Simulation summary

Compound & Case & Theory & Remark & E_a(from adsorbed state, 250 °C) in the Arrhenius rate law [eV] & log10 of the prefactor of the reaction from the adsorbed state in s⁻¹ at 250 °C & log10 of the surface reaction rate constant relative to the adsorbed state, k in s⁻¹, T = 250 °C & log10(k_−1/s⁻¹) for the reverse step at 250 °C & log10 of the one-way (forward) rate per site in s⁻¹ at 250 °C, with no reverse reaction \\
\hline
a-SiO2 slab with 4.1 surface OH per nm² & reaction O-H* + Ru(tmm)(CO)3 → O-Ru(CO)3(tmm·H)* (Ru(tmm)(CO)3 = tricarbonyl(trimethylenemethane)ruthenium) at a full inhibitor layer of tris(dimethylamino)(methyl)silane (bound by SiMe(NMe2)3 + H* → SiC5H15N2* + C2H7N; 1.4 per nm²), surface cell area 1.45 nm², p = 10 Pa & transition-state theory on r2SCAN+rVV10 & not checked against measurements; from a constrained structure, not a true saddle; one patch of a glass that a learned potential made; the slab has a lower form; with estimated vibrations & 1.39 & 11.9 & -1.5 & 3.1 & -9.8 \\